Compound & Case & Theory & Remark & Potential energy (relative to the slab at rest and the projectile far away) [eV] \\
\hline
Si(100)-(2×1), with one Br on each dimer atom & one impact of a neutral 35 eV Ar atom, incident along the normal, aimed at a point 0.1 Å from the highest atom, which is Br, on a line that passes 0.10 Å from Br 2.1 Å above the top and 0.70 Å from Si at the top, slab at 0 K, at the moment of the greatest force on the projectile & DFT (r2SCAN) & not checked against measurements; one trajectory, not a mean & 24.53 \\